Relaxed structures from a DFT study of interstitial Co in ScAl7N8 (Cm)

They can include metastable forms and reference structures, such as a clean host or a free molecule. Learned potentials proposed many of the starting structures, and made any amorphous part.

A periodic cell (Al28CoN32Sc4, charge -3), relaxed in r2SCAN with forces of up to 0.23 eV/Å left:
65
Lattice="-5.0116 6.3218 5.4805 5.0116 6.3218 -5.4805 -5.0257 6.3218 -5.484" pbc="T T T"
N -1.076 11.221 -9.719
Al 0.029 11.054 -8.251
N -0.592 9.505 -7.374
Al -2.494 9.501 -7.282
Al -2.364 12.623 -7.323
N -0.458 12.652 -7.273
Co -4.065 16.066 -6.188
N -2.72 6.411 -5.488
Al -4.933 9.494 -5.475
N 2.152 9.488 -5.506
N -2.812 12.646 -5.475
Sc -4.911 12.91 -5.505
Sc -4.872 18.652 -5.483
Al -0.061 6.413 -5.439
N -2.982 9.51 -5.437
Sc 0.081 9.501 -5.431
Al 2.686 7.847 -4.669
N -5.473 7.929 -4.623
N -5.507 11.074 -4.616
Al -2.289 14.178 -4.554
Al -2.387 7.937 -4.508
Al -2.405 11.086 -4.532
N -0.51 7.903 -4.379
N -0.525 11.143 -4.43
N -5.868 14.297 -4.343
N 2.143 7.765 -2.897
Al -4.952 7.878 -2.836
Al -4.958 11.111 -2.832
N -3.083 11.106 -2.77
N -3.064 14.257 -2.79
N -3.036 4.75 -2.736
N -3.075 7.91 -2.744
Al -4.99 14.275 -2.732
Al -0.027 4.803 -2.645
N 1.83 4.753 -2.56
Al 0.194 8.008 -2.556
Al 0.1 11.076 -2.623
N -5.481 9.499 -2.127
Al -7.36 9.389 -2.045
Al -2.425 3.178 -1.861
Al -2.481 6.356 -1.852
N -0.619 6.393 -1.896
Al -2.569 9.513 -1.872
Al -2.509 12.655 -1.852
N -0.64 12.656 -1.889
N -0.54 3.17 -1.819
N -0.727 9.545 -1.822
Al -7.395 12.651 -1.835
N -5.502 12.665 -1.847
N -7.322 9.39 -0.085
Sc -5.213 9.492 -0.052
N -3.156 12.719 -0.082
Al -4.95 6.282 0.041
N -3.047 6.303 -0.023
N -2.936 9.51 0.035
Al -0.88 9.629 0.286
Al -2.357 4.767 0.86
Al -7.537 11.04 0.851
Al -2.69 7.851 1.017
N -5.447 11.217 1.035
Al -2.867 11.207 1.041
N -5.4 7.755 1.063
N -2.939 4.797 2.656
Al -4.969 7.882 2.85
N -3.1 7.904 2.862

A periodic cell (Al28CoN32Sc4, charge -2, net moment 1 μB), relaxed in HSE06:
65
Lattice="-5.0116 6.3218 5.4805 5.0116 6.3218 -5.4805 -5.0257 6.3218 -5.484" pbc="T T T"
Al 0.006 11.056 -8.192
Al -2.497 9.498 -7.278
N -0.599 9.496 -7.345
Al -2.391 12.667 -7.303
N -0.485 12.665 -7.285
Co -4.081 16.073 -6.25
N -2.796 6.388 -5.467
N 1.92 6.378 -5.525
Al -4.947 9.493 -5.469
N 2.137 9.493 -5.517
N -2.837 12.666 -5.469
Sc -4.928 12.889 -5.497
Sc -4.903 18.699 -5.507
Al 0.004 6.402 -5.43
N -2.995 9.513 -5.438
Sc 0.073 9.506 -5.42
N -5.493 7.923 -4.61
Al 2.667 7.885 -4.641
N -5.511 11.064 -4.605
Al -2.333 14.222 -4.565
Al -2.398 7.931 -4.525
Al -2.417 11.101 -4.536
N -0.517 7.884 -4.412
N -0.537 11.152 -4.445
N -5.891 14.231 -4.312
N -5.929 17.415 -4.291
N 2.091 7.842 -2.853
N -3.076 4.748 -2.778
Al -4.938 7.881 -2.835
N -3.062 7.909 -2.752
Al -4.953 11.113 -2.827
N -3.079 11.11 -2.764
N -3.079 14.263 -2.786
Al 0.009 4.804 -2.652
Al -5.007 14.26 -2.706
N 1.88 4.774 -2.593
Al 0.133 7.961 -2.597
Al 0.088 11.102 -2.649
N -5.446 9.494 -2.093
Al -7.307 9.439 -2.028
Al -2.436 3.183 -1.871
Al -2.498 6.343 -1.86
N -0.633 6.366 -1.895
Al -2.554 9.516 -1.892
N -0.69 9.541 -1.853
Al -2.512 12.667 -1.857
N -0.647 12.668 -1.897
N -0.54 3.185 -1.824
Al -7.408 12.639 -1.815
N -5.505 12.653 -1.812
N -7.35 9.477 -0.062
Al -4.977 6.295 0.036
N -3.069 6.294 -0.032
Sc -5.186 9.507 -0.038
N -2.913 9.496 0.027
Al -0.87 9.495 0.245
Al -2.36 4.764 0.859
Al -7.408 11.089 0.882
N -5.424 7.785 1.042
Al -2.709 7.822 1.034
N -5.443 11.222 1.037
Al -2.729 11.18 1.036
N -2.943 4.785 2.658
Al -4.99 7.893 2.836
N -3.118 7.896 2.876

A periodic cell (Al28CoN32Sc4, charge -3), relaxed in HSE06:
65
Lattice="-5.0116 6.3218 5.4805 5.0116 6.3218 -5.4805 -5.0257 6.3218 -5.484" pbc="T T T"
Al 0.032 11.105 -8.286
N -0.501 9.51 -7.55
Al -2.373 9.602 -7.396
Al 2.395 9.499 -7.333
N -0.518 12.649 -7.261
Al -2.424 12.664 -7.28
Co -3.407 8.106 -6.297
Sc -4.957 6.493 -5.524
Sc -0.217 9.475 -5.498
N 1.95 9.467 -5.489
Sc -4.995 12.536 -5.475
N -2.925 12.644 -5.455
Al -4.975 15.824 -5.459
N -2.31 9.595 -5.425
N -3.021 15.789 -5.441
N -5.546 14.268 -4.59
N -5.59 17.322 -4.55
Al 2.335 7.881 -4.509
N -5.635 10.863 -4.53
Al -2.316 11.131 -4.496
Al -2.43 14.205 -4.505
N -0.464 7.737 -4.416
N -5.902 7.898 -4.362
Al -2.362 7.894 -4.443
N -0.434 11.229 -4.437
N -3.117 4.79 -2.758
N 1.953 4.821 -2.756
Al -5.032 7.915 -2.752
Al -4.996 10.986 -2.781
N -3.1 11.024 -2.751
Al -5.008 14.221 -2.801
Al 0.004 4.735 -2.729
N -3.084 7.917 -2.68
Al 0.036 7.868 -2.663
Al 0.052 11.106 -2.686
N -3.128 14.205 -2.748
N 1.896 7.897 -2.621
N -0.791 3.253 -1.949
N -0.626 6.303 -1.902
N -5.63 9.471 -1.891
N -5.508 12.609 -1.888
N -0.748 12.574 -1.928
Al -2.506 6.313 -1.835
Al -7.513 9.482 -1.808
Al -2.432 9.498 -1.833
N -0.524 9.483 -1.825
Al -7.412 12.641 -1.85
Al -2.575 12.624 -1.836
Al -0.181 2.929 -0.094
N -2.992 6.315 0.005
Sc -4.976 9.447 0.04
N -2.915 9.492 -0.016
N -7.785 12.575 0.019
Al -5.056 12.598 0.009
N -3.132 12.608 -0.012
Al -4.925 6.357 0.073
Al -2.51 4.672 0.931
Al -2.399 7.914 0.898
Al -2.433 11.091 0.902
Al -7.451 11.057 0.952
N -5.568 11.101 0.987
N -5.562 7.82 1.052
N -2.942 7.91 2.638
N -3.05 4.739 2.782
Al -4.949 7.903 2.954

A periodic cell (Al28CoN32Sc4, charge +3), relaxed in DD-RSH-CAM:
65
Lattice="-5.0116 6.3218 5.4805 5.0116 6.3218 -5.4805 -5.0257 6.3218 -5.484" pbc="T T T"
Sc -0.011 12.599 -10.922
Al 0.09 11.102 -8.169
N -0.722 9.479 -7.495
N -0.523 12.637 -7.297
Al -2.418 12.651 -7.293
Al -2.684 9.479 -7.069
N -2.954 6.326 -5.466
Al -0.015 6.363 -5.455
N 1.94 6.431 -5.518
Sc -0.012 9.479 -5.509
N 2.061 9.479 -5.492
N -2.954 12.632 -5.466
Al -0.015 12.595 -5.455
Al -4.9 15.801 -5.52
N -2.998 15.801 -5.466
Al -5.036 9.479 -5.387
Sc -5.022 12.68 -5.442
N -3.089 9.479 -5.321
N -0.593 7.843 -4.486
Al -2.471 7.875 -4.464
N -5.596 7.953 -4.478
Al 2.56 7.95 -4.526
N -5.596 11.005 -4.478
Al -2.472 11.083 -4.464
N -0.594 11.114 -4.487
Al -2.419 14.203 -4.545
N -5.704 14.405 -4.433
N -5.704 17.196 -4.433
N 2.023 4.667 -2.762
N -3.049 4.714 -2.744
Al 0.038 4.743 -2.721
Al -4.972 7.923 -2.712
N -3.058 7.906 -2.652
Al 0.054 7.875 -2.736
N 1.957 7.872 -2.722
Al -4.972 11.035 -2.712
N -3.057 11.052 -2.652
Al 0.054 11.083 -2.736
Al -4.921 14.177 -2.689
N -3.049 14.244 -2.744
Al -2.469 6.289 -1.856
N -0.571 6.305 -1.901
Al -7.499 9.479 -1.856
N -5.618 9.479 -1.918
Al -2.47 12.669 -1.856
N -0.571 12.652 -1.901
Al -2.399 3.157 -1.821
N -0.47 3.157 -1.796
Al -2.383 9.479 -1.8
N -0.487 9.479 -1.811
Al -7.43 12.629 -1.812
N -5.535 12.642 -1.816
N -3.071 6.205 -0.038
Sc -5.011 9.479 0.006
N -2.881 9.479 0.138
Al -2.627 7.7 0.839
Al -2.627 11.258 0.839
Al -7.43 11.077 0.936
Al -2.452 4.686 0.954
N -5.538 7.796 0.989
N -5.538 11.162 0.989
Co -1.737 9.479 1.847
N -2.988 7.969 2.719
N -3.055 4.763 2.758
Al -4.973 7.892 2.759

A periodic cell (Al28CoN32Sc4, charge +1, net moment 2 μB), relaxed in DD-RSH-CAM with forces of up to 0.25 eV/Å left:
65
Lattice="-5.0116 6.3218 5.4805 5.0116 6.3218 -5.4805 -5.0257 6.3218 -5.484" pbc="T T T"
Al 0.071 11.094 -8.203
N -0.619 9.494 -7.374
Al -2.427 12.661 -7.321
N -0.522 12.656 -7.32
Al -2.62 9.493 -7.153
Sc -4.991 6.346 -5.497
N -2.928 6.339 -5.491
Al -0.013 6.358 -5.471
N 1.939 6.412 -5.519
Sc 0.027 9.494 -5.469
N 2.09 9.493 -5.496
Sc -4.991 12.641 -5.497
N -2.928 12.648 -5.492
Al -0.013 12.629 -5.472
Al -4.934 15.815 -5.519
N -3.011 15.815 -5.486
Al -5.03 9.494 -5.427
N -3.081 9.494 -5.382
Al -2.443 14.219 -4.558
N -0.591 7.836 -4.495
Al -2.462 7.891 -4.509
Al 2.561 7.947 -4.542
N -5.603 7.99 -4.494
N -5.604 10.997 -4.494
Al -2.463 11.097 -4.509
N -0.591 11.151 -4.496
N -5.593 14.296 -4.526
N -5.592 17.335 -4.526
Co -6.689 15.815 -3.65
N -3.055 4.733 -2.752
N -3.055 14.255 -2.751
Al 0.037 4.773 -2.743
N 1.96 4.763 -2.737
Al -4.979 7.935 -2.739
N -3.07 7.918 -2.71
Al 0.039 7.89 -2.745
N 1.948 7.899 -2.736
Al -4.979 11.052 -2.739
N -3.07 11.068 -2.71
Al 0.039 11.097 -2.746
Al -4.941 14.216 -2.722
Al -2.49 6.315 -1.87
N -0.609 6.331 -1.938
Al -7.511 9.494 -1.865
N -5.632 9.493 -1.948
Al -2.491 12.672 -1.871
N -0.609 12.656 -1.938
Al -2.416 3.172 -1.839
N -0.493 3.171 -1.824
Al -2.422 9.493 -1.83
N -0.509 9.494 -1.839
Al -7.439 12.648 -1.84
N -5.534 12.653 -1.84
N -3.073 6.253 -0.038
Sc -5.021 9.494 -0.019
N -2.943 9.494 0.002
Al -2.556 7.769 0.839
Al -2.556 11.218 0.839
Al -2.452 4.717 0.938
Al -7.454 11.089 0.922
N -5.567 7.817 0.973
N -5.567 11.17 0.973
N -3.064 4.766 2.744
Al -4.975 7.892 2.737
N -3.051 7.902 2.743

A periodic cell (Al28CoN32Sc4, net moment 1 μB), relaxed in DD-RSH-CAM with forces of up to 0.14 eV/Å left:
65
Lattice="-5.0116 6.3218 5.4805 5.0116 6.3218 -5.4805 -5.0257 6.3218 -5.484" pbc="T T T"
Al 0.052 11.071 -8.285
Al -2.253 9.465 -7.49
N -0.434 9.459 -7.539
Al 2.427 9.456 -7.39
Al -2.449 12.597 -7.286
N -0.543 12.605 -7.299
Al -2.543 15.78 -7.286
Co -4.113 9.431 -6.291
N -2.937 6.329 -5.461
Sc -5.023 6.434 -5.47
N -2.382 9.449 -5.509
Sc -0.156 9.458 -5.491
N 2.09 9.461 -5.452
Sc -5.017 12.475 -5.466
N -2.933 12.586 -5.464
Al -5.009 15.778 -5.461
N -3.06 15.78 -5.446
N -5.591 14.236 -4.559
Al -2.483 14.175 -4.556
N -5.588 17.321 -4.559
Al -2.35 7.851 -4.524
Al -2.365 11.053 -4.531
N -0.453 7.735 -4.439
Al 2.301 7.763 -4.44
N -5.886 7.882 -4.352
N -0.461 11.178 -4.445
N -5.904 11.051 -4.339
N -3.088 4.74 -2.759
N 1.965 4.72 -2.763
N -3.105 7.89 -2.761
N -3.11 11.023 -2.761
Al -4.963 14.166 -2.804
N -3.091 14.172 -2.759
Al -0.005 4.747 -2.739
Al -0.003 7.846 -2.651
Al -5.039 7.898 -2.718
Al -5.042 11.019 -2.713
Al -0.012 11.067 -2.654
N 1.867 7.847 -2.613
N -0.691 3.128 -1.881
N -0.66 6.279 -1.896
N -5.663 9.458 -1.898
N -0.664 12.634 -1.9
Al -2.537 6.305 -1.846
Al -2.476 9.456 -1.849
N -0.575 9.456 -1.816
Al -7.461 12.641 -1.803
N -5.554 12.634 -1.811
Al -2.54 12.607 -1.847
Al -5.014 6.333 0.016
N -3.105 6.352 -0.016
Sc -5.014 9.456 0.02
N -2.95 9.458 -0.019
Al -5.008 12.582 0.022
N -3.099 12.566 -0.014
Al -0.965 3.152 0.237
Al -2.448 7.889 0.899
Al -2.446 11.027 0.896
Al -7.492 11.062 0.925
Al -2.725 4.839 1.045
N -5.622 7.797 0.983
N -5.617 11.114 0.987
Al -5.024 7.842 2.733
N -3.051 7.873 2.72
N -3.153 4.747 2.871

A periodic cell (Al28CoN32Sc4, charge -2, net moment 1 μB), relaxed in DD-RSH-CAM with forces of up to 0.12 eV/Å left:
65
Lattice="-5.0116 6.3218 5.4805 5.0116 6.3218 -5.4805 -5.0257 6.3218 -5.484" pbc="T T T"
Al 0.013 11.046 -8.222
N -0.607 9.497 -7.355
Al -2.503 9.498 -7.281
Al -2.388 12.663 -7.302
N -0.484 12.664 -7.294
Co -4.083 16.157 -6.225
N -2.758 6.387 -5.467
N 1.896 6.388 -5.519
Al -4.946 9.485 -5.467
N 2.137 9.486 -5.509
N -2.833 12.668 -5.472
Sc -4.932 12.878 -5.489
Sc -4.871 18.685 -5.505
Al -0.013 6.395 -5.433
N -2.99 9.511 -5.435
Sc 0.074 9.511 -5.431
N -5.506 7.923 -4.603
Al 2.655 7.884 -4.625
N -5.513 11.052 -4.599
Al -2.324 14.228 -4.574
Al -2.39 7.925 -4.526
Al -2.41 11.107 -4.539
N -0.536 11.157 -4.453
N -0.518 7.885 -4.429
N -5.903 14.224 -4.317
N -5.963 17.419 -4.302
Al -4.921 7.872 -2.842
N -3.053 7.898 -2.754
N 2.07 7.87 -2.817
Al -4.937 11.112 -2.832
N -3.069 11.116 -2.767
N -3.09 14.278 -2.798
N -3.058 4.747 -2.743
Al -5.015 14.264 -2.715
Al 0.005 4.804 -2.645
N 1.871 4.778 -2.594
Al 0.101 7.944 -2.63
Al 0.051 11.147 -2.648
N -5.405 9.489 -2.101
Al -7.246 9.439 -2.024
Al -2.434 3.181 -1.858
N -0.631 6.368 -1.89
Al -2.559 9.512 -1.904
N -0.689 9.529 -1.872
Al -2.527 12.688 -1.855
N -0.685 12.703 -1.904
N -0.54 3.187 -1.821
Al -2.494 6.335 -1.847
Al -7.414 12.622 -1.812
N -5.507 12.645 -1.823
N -7.294 9.475 -0.095
Al -4.975 6.296 0.032
N -3.069 6.283 -0.019
Sc -5.153 9.508 -0.036
N -2.908 9.49 0.021
Al -0.909 9.492 0.262
Al -2.363 4.747 0.87
Al -7.409 11.085 0.905
N -5.415 7.788 1.038
Al -2.712 7.808 1.039
N -5.44 11.216 1.047
Al -2.747 11.191 1.034
N -2.947 4.736 2.676
Al -4.998 7.897 2.837
N -3.125 7.886 2.875

A periodic cell (Al28CoN32Sc4, charge -3), relaxed in DD-RSH-CAM with forces of up to 0.12 eV/Å left:
65
Lattice="-5.0116 6.3218 5.4805 5.0116 6.3218 -5.4805 -5.0257 6.3218 -5.484" pbc="T T T"
Al 0.059 11.113 -8.297
N -0.434 9.514 -7.556
Al -2.283 9.643 -7.449
Al 2.406 9.494 -7.328
N -0.512 12.647 -7.257
Al -2.422 12.672 -7.286
Co -3.451 8.237 -6.355
Sc -4.91 6.51 -5.532
Sc -0.191 9.482 -5.494
N 1.967 9.463 -5.479
N -2.285 9.618 -5.535
Sc -4.998 12.534 -5.47
N -2.925 12.639 -5.46
Al -4.974 15.822 -5.457
N -3.016 15.773 -5.435
N -5.544 14.266 -4.587
N -5.58 17.331 -4.556
Al -2.418 7.895 -4.497
Al 2.324 7.863 -4.502
N -5.662 10.874 -4.512
Al -2.318 11.116 -4.527
Al -2.427 14.189 -4.502
N -0.5 7.75 -4.427
N -0.439 11.219 -4.435
N -5.926 7.859 -4.345
N 1.973 4.833 -2.77
Al -5.031 7.913 -2.752
Al -5.011 10.987 -2.774
N -3.113 11.007 -2.776
Al -4.992 14.215 -2.805
Al 0.015 4.727 -2.722
N -3.098 4.787 -2.747
N -3.08 7.911 -2.687
Al 0.017 7.863 -2.673
Al 0.035 11.096 -2.68
N -3.115 14.193 -2.747
N 1.878 7.9 -2.622
N -0.776 3.251 -1.925
N -0.62 6.296 -1.901
N -5.638 9.467 -1.889
N -0.776 12.539 -1.914
N -5.526 12.617 -1.881
Al -2.498 6.317 -1.832
Al -7.522 9.485 -1.806
Al -2.435 9.49 -1.84
N -0.53 9.473 -1.821
Al -2.59 12.602 -1.838
Al -7.441 12.663 -1.815
Al -0.24 2.921 -0.027
N -2.993 6.325 0.019
Sc -4.972 9.437 0.04
N -2.913 9.495 -0.021
N -7.767 12.526 0.032
Al -5.072 12.596 0.018
N -3.16 12.604 -0.016
Al -4.926 6.351 0.079
Al -2.521 4.682 0.949
Al -2.394 7.931 0.912
Al -2.424 11.102 0.887
Al -7.427 11.027 0.971
N -5.552 11.086 0.997
N -5.558 7.808 1.063
N -2.903 7.98 2.666
N -3.066 4.753 2.794
Al -4.987 7.873 2.972

A periodic cell (Al28CoN32Sc4, charge -3), relaxed in DD-RSH-CAM with forces of up to 0.11 eV/Å left:
65
Lattice="-5.0116 6.3218 5.4805 5.0116 6.3218 -5.4805 -5.0257 6.3218 -5.484" pbc="T T T"
Al 0.047 11.113 -8.299
N -0.449 9.507 -7.557
Al 2.354 9.491 -7.368
Al -2.305 9.648 -7.421
Al -2.404 12.673 -7.295
N -0.501 12.657 -7.276
Co -3.517 8.264 -6.26
Sc -4.992 6.511 -5.501
Sc -0.156 9.479 -5.493
N 1.984 9.47 -5.493
N -2.216 9.555 -5.462
Sc -4.963 12.473 -5.484
N -2.883 12.631 -5.464
Al -4.965 15.804 -5.462
N -3.009 15.797 -5.437
N -5.541 14.244 -4.603
N -5.565 17.316 -4.566
Al 2.301 7.867 -4.496
N -5.729 10.903 -4.468
Al -2.302 11.099 -4.526
Al -2.427 14.197 -4.515
N -0.44 7.732 -4.417
Al -2.341 7.898 -4.435
N -0.417 11.222 -4.436
N -5.954 7.89 -4.343
N -3.114 4.807 -2.774
N 2.012 4.838 -2.799
Al -5.011 7.93 -2.774
Al -5.009 10.987 -2.768
N -3.107 11.007 -2.777
Al -5.005 14.206 -2.821
N -3.137 14.179 -2.768
Al 0.038 4.698 -2.672
N -3.056 7.911 -2.67
Al 0.037 11.093 -2.676
Al 0.025 7.852 -2.65
N 1.879 7.899 -2.609
N -0.849 3.208 -1.988
N -0.625 6.286 -1.895
N -5.624 9.467 -1.883
Al -7.407 12.637 -1.852
N -5.511 12.615 -1.866
Al -2.585 12.607 -1.857
N -0.759 12.556 -1.925
Al -2.497 6.31 -1.823
Al -7.51 9.477 -1.806
Al -2.43 9.49 -1.828
N -0.528 9.474 -1.82
Al -0.347 3.006 -0.055
N -3.016 6.327 0.01
N -2.913 9.487 -0.009
N -7.782 12.613 -0.011
Al -5.033 12.585 0.026
N -3.125 12.602 -0.032
Al -4.937 6.357 0.065
Sc -4.978 9.453 0.051
Al -2.391 7.908 0.904
Al -7.432 11.078 0.946
Al -2.409 11.092 0.876
Al -2.563 4.703 0.957
N -5.555 11.105 1.011
N -5.559 7.812 1.05
N -2.909 7.919 2.679
N -3.075 4.743 2.81
Al -5.023 7.883 2.936

A periodic cell (Al28CoN32Sc4, charge +2, net moment 3 μB), relaxed in HSE06:
65
Lattice="-5.0116 6.3218 5.4805 5.0116 6.3218 -5.4805 -5.0257 6.3218 -5.484" pbc="T T T"
Al 0.092 11.109 -8.171
N -0.652 9.479 -7.413
N -0.528 12.645 -7.295
Al -2.433 12.65 -7.296
Al -2.676 9.479 -7.111
Sc -5 6.319 -5.467
N -2.938 6.325 -5.466
Al -0.019 6.353 -5.452
N 1.935 6.416 -5.506
Sc 0.01 9.479 -5.47
N 2.075 9.479 -5.481
Sc -5 12.639 -5.467
N -2.938 12.632 -5.466
Al -0.019 12.605 -5.452
Al -4.903 15.801 -5.525
N -2.995 15.801 -5.466
Al -5.038 9.479 -5.397
N -3.088 9.479 -5.342
N -0.594 7.834 -4.479
Al -2.469 7.878 -4.476
Al 2.556 7.94 -4.52
N -5.603 7.965 -4.474
N -5.603 10.993 -4.474
Al -2.469 11.08 -4.476
N -0.594 11.124 -4.479
Al -2.431 14.202 -4.539
N -5.627 14.319 -4.484
N -5.627 17.283 -4.485
Co -6.642 15.801 -3.636
N -3.045 4.715 -2.733
N 1.971 4.728 -2.725
Al 0.032 4.755 -2.72
Al -4.978 7.921 -2.714
N -3.068 7.907 -2.672
Al 0.041 7.876 -2.727
N 1.947 7.881 -2.716
Al -4.978 11.037 -2.714
N -3.068 11.051 -2.672
Al 0.041 11.082 -2.727
Al -4.92 14.17 -2.69
N -3.045 14.242 -2.733
N -0.597 6.312 -1.908
Al -7.504 9.479 -1.853
N -5.626 9.479 -1.922
N -0.597 12.645 -1.908
Al -2.405 3.157 -1.814
N -0.479 3.157 -1.798
Al -2.482 6.3 -1.849
Al -2.412 9.479 -1.801
N -0.502 9.479 -1.817
Al -7.445 12.629 -1.816
N -5.54 12.634 -1.814
Al -2.482 12.657 -1.849
N -3.077 6.22 -0.026
Sc -5.02 9.479 0.003
N -2.922 9.479 0.069
Al -2.603 7.729 0.857
Al -7.443 11.077 0.941
Al -2.603 11.229 0.857
Al -2.455 4.696 0.961
N -5.554 7.801 0.991
N -5.554 11.156 0.991
N -3.065 4.754 2.764
Al -4.979 7.881 2.76
N -3.04 7.908 2.755

A periodic cell (Al28CoN32Sc4, charge -1), relaxed in HSE06:
65
Lattice="-5.0116 6.3218 5.4805 5.0116 6.3218 -5.4805 -5.0257 6.3218 -5.484" pbc="T T T"
Al 0.014 11.067 -8.178
N -0.599 9.504 -7.35
Al -2.497 9.504 -7.278
Al -2.398 12.679 -7.297
N -0.493 12.678 -7.285
Co -4.091 15.876 -6.316
N -2.863 6.328 -5.469
N 1.946 6.384 -5.509
Al -4.954 9.502 -5.467
N 2.121 9.503 -5.505
N -2.867 12.687 -5.469
Sc -4.949 12.87 -5.481
Sc -4.945 18.77 -5.488
Al 0.037 6.384 -5.448
N -3.005 9.506 -5.44
Sc 0.054 9.506 -5.432
N -5.521 7.934 -4.593
Al 2.634 7.911 -4.609
N -5.523 11.068 -4.592
Al -2.34 14.239 -4.553
Al -2.428 7.906 -4.543
N -0.549 7.852 -4.468
Al -2.43 11.106 -4.544
N -0.551 11.16 -4.469
N -5.88 14.23 -4.301
N -5.879 17.414 -4.301
N -3.068 4.748 -2.77
Al -4.931 7.884 -2.821
N -3.059 7.899 -2.758
N 2.049 7.885 -2.802
Al -4.934 11.121 -2.819
N -3.062 11.111 -2.759
N -3.07 14.262 -2.771
Al 0.077 7.927 -2.689
Al 0.073 11.089 -2.689
Al -4.999 14.263 -2.696
Al 0.026 4.794 -2.649
N 1.896 4.783 -2.603
N -5.423 9.502 -2.083
Al -7.267 9.499 -2.028
Al -2.435 3.183 -1.858
Al -2.492 6.343 -1.854
N -0.619 6.364 -1.896
Al -2.544 9.506 -1.899
N -0.672 9.507 -1.901
Al -2.495 12.668 -1.854
N -0.623 12.652 -1.899
N -0.538 3.184 -1.816
Al -7.41 12.65 -1.817
N -5.504 12.651 -1.804
N -7.375 9.507 -0.057
Al -4.974 6.305 0.031
N -3.065 6.301 -0.029
Sc -5.15 9.506 -0.031
N -2.891 9.503 0.028
Al -0.852 9.499 0.254
Al -2.379 4.771 0.872
Al -7.353 11.096 0.928
N -5.433 7.795 1.036
Al -2.694 7.826 1.038
N -5.433 11.217 1.038
Al -2.692 11.18 1.038
N -2.962 4.798 2.679
Al -4.987 7.897 2.83
N -3.116 7.904 2.877

A periodic cell (Al28CoN32Sc4, charge +2, net moment 1 μB), relaxed in DD-RSH-CAM with forces of up to 0.15 eV/Å left:
65
Lattice="-5.0116 6.3218 5.4805 5.0116 6.3218 -5.4805 -5.0257 6.3218 -5.484" pbc="T T T"
Al 0.084 11.105 -8.19
N -0.688 9.479 -7.462
Al -2.429 12.645 -7.294
N -0.526 12.64 -7.295
Al -2.678 9.478 -7.107
Sc -4.996 6.326 -5.472
N -2.934 6.324 -5.463
Al -0.015 6.353 -5.452
N 1.936 6.424 -5.506
Sc -0.008 9.479 -5.498
N 2.061 9.479 -5.489
Sc -4.996 12.633 -5.472
N -2.934 12.633 -5.463
Al -0.015 12.605 -5.452
Al -4.915 15.801 -5.513
N -3.005 15.801 -5.461
Al -5.031 9.479 -5.393
N -3.081 9.479 -5.338
N -0.589 7.839 -4.483
Al -2.465 7.876 -4.471
N -5.606 7.97 -4.471
Al 2.551 7.95 -4.52
N -5.606 10.988 -4.472
Al -2.465 11.082 -4.471
N -0.589 11.119 -4.483
Al -2.431 14.207 -4.54
N -5.63 14.309 -4.485
N -5.629 17.293 -4.486
N -3.05 4.714 -2.733
N 1.971 4.722 -2.73
Al 0.031 4.759 -2.725
Al -4.983 7.925 -2.709
N -3.07 7.91 -2.664
Al 0.045 7.881 -2.728
N 1.949 7.878 -2.713
Al -4.983 11.033 -2.71
N -3.07 11.047 -2.664
Al 0.044 11.077 -2.729
Al -4.928 14.175 -2.71
N -3.05 14.243 -2.733
N -0.6 6.314 -1.914
N -5.626 9.479 -1.905
N -0.6 12.643 -1.914
Al -2.401 3.157 -1.818
N -0.474 3.157 -1.798
Al -2.485 6.298 -1.85
Al -7.509 9.479 -1.845
Al -2.399 9.479 -1.79
N -0.503 9.479 -1.814
Al -7.44 12.634 -1.813
N -5.538 12.639 -1.815
Al -2.485 12.659 -1.85
N -3.075 6.212 -0.026
Sc -4.988 9.479 0.012
N -2.875 9.479 0.124
Al -2.576 7.696 0.869
Al -7.443 11.073 0.941
Al -2.575 11.262 0.868
Al -2.46 4.686 0.961
N -5.554 7.804 0.987
N -5.554 11.153 0.987
Co -1.676 9.479 1.828
N -3.062 4.757 2.768
Al -4.981 7.876 2.756
N -3.042 7.913 2.751

A periodic cell (Al28CoN32Sc4, charge +2, net moment 3 μB), relaxed in DD-RSH-CAM with forces of up to 0.22 eV/Å left:
65
Lattice="-5.0116 6.3218 5.4805 5.0116 6.3218 -5.4805 -5.0257 6.3218 -5.484" pbc="T T T"
Al 0.095 11.111 -8.166
N -0.647 9.479 -7.397
Al -2.429 12.645 -7.3
N -0.528 12.648 -7.293
Al -2.671 9.479 -7.087
Sc -4.995 6.32 -5.465
N -2.935 6.323 -5.471
N 1.934 6.423 -5.51
Sc 0.014 9.479 -5.461
N 2.08 9.479 -5.482
Sc -4.995 12.638 -5.465
N -2.934 12.635 -5.471
Al -4.899 15.8 -5.532
N -2.994 15.801 -5.471
Al -0.021 6.353 -5.45
Al -5.041 9.478 -5.389
Al -0.021 12.606 -5.45
N -3.092 9.479 -5.328
N -0.595 7.829 -4.476
Al -2.467 7.871 -4.476
Al 2.557 7.944 -4.519
N -5.605 7.965 -4.472
N -5.605 10.993 -4.472
Al -2.466 11.086 -4.476
N -0.595 11.129 -4.476
Al -2.431 14.204 -4.539
N -5.628 14.318 -4.482
N -5.628 17.283 -4.482
Co -6.66 15.801 -3.635
N -3.043 4.717 -2.732
N 1.971 4.718 -2.732
Al 0.03 4.758 -2.722
Al -4.981 7.924 -2.714
N -3.07 7.906 -2.676
Al 0.041 7.874 -2.728
N 1.945 7.876 -2.716
Al -4.981 11.034 -2.715
N -3.07 11.052 -2.676
Al 0.041 11.083 -2.728
Al -4.916 14.169 -2.685
N -3.044 14.241 -2.733
Al -2.482 6.301 -1.853
N -0.598 6.313 -1.907
Al -7.508 9.479 -1.859
N -5.631 9.479 -1.921
N -0.598 12.644 -1.907
Al -2.482 12.657 -1.852
Al -2.403 3.157 -1.816
N -0.475 3.157 -1.796
Al -2.416 9.479 -1.806
N -0.509 9.479 -1.821
Al -7.441 12.635 -1.82
N -5.54 12.631 -1.812
N -3.078 6.213 -0.029
Sc -5.014 9.479 0.001
N -2.923 9.479 0.065
Al -2.599 7.715 0.845
Al -2.599 11.243 0.845
Al -7.442 11.076 0.942
Al -2.454 4.691 0.961
N -5.556 7.802 0.991
N -5.556 11.155 0.99
N -3.041 7.918 2.748
N -3.066 4.759 2.764
Al -4.981 7.878 2.759
